[SevenNet-0 (machine-learned potential)] tetragonal Co₆PtNi (space group P4/mmm): bulk modulus = 201 GPa
[PBE] trigonal HfSiC₂ (space group P3m1): bulk modulus = 166 GPa
[SevenNet-l3i5 (machine-learned potential)] rhombohedral Ta₂WN₃ (space group R32): bulk modulus = 311 GPa
[PBE] tetragonal KPd₂As₂ (space group P4/mmm): bulk modulus = 41 GPa